Calculated properties

We ran SCAN on GaSb3N3As (P3m1) and found that its calculated E_gap is 0.00 eV.

We ran MACE-MPA-0 (machine-learned potential) on Cs2RuBr2Cl4 (I4/mmm) and found that its atomic volume is 35.1 Å^3/atom.

When Rb2Pb2STe2 (C2/m) is calculated with PBEsol (remark: doubtful), the average high-frequency dielectric constant is 7.144 and the static refractive index n(0) averaged over directions is 2.673.

We ran HSEsol on Hf2Mn3Ir (R-3m) (-2% biaxial strain in the (11-20) plane) (remark: not the ground state) and found that its atomic volume is 15.9 Å^3/atom.